a-HfO2 (6.7 OH/nm²), reaction O-H* + HfCpCl3 → O-HfCl3* + CpH (HfCpCl3 = trichloro(cyclopentadienyl)hafnium) at a full inhibitor layer of acetic acid (bound by AcOH + OH* → C2H3O2* + H2O; 6.7 per nm²), less one molecule per cell,, surface cell area 1.19 nm², p = 10 Pa
functional: transition-state theory on rev-vdW-DF2//r²SCAN+rVV10
remark: not checked against measurements; a lower path may exist; a surface atom is drawn up, over an unknown barrier; an unconfirmed saddle; one patch of a glass that a learned potential made; the top may be a constrained point on the way into the layer; with estimated vibrations
log10 of the site-normalised net rate (s⁻¹) at 150 °C, parallel reactions not considered: -11.3
log10 of the site-normalised net rate (s⁻¹) at 250 °C, parallel reactions not considered: -9.5
log10 of the site-normalised net rate (s⁻¹) at 350 °C, parallel reactions not considered: -8.3